crystal	method	remark	Allen-Feldman thermal conductivity (600 K) [W/(m K)]
melt-quenched amorphous Sb-Te-Ge (35 at.% Te and 17 at.% Ge, balance Sb)	r2SCAN+rVV10	a learned potential made the glass; this method failed its lab check; its conductivities tend to be low	0.159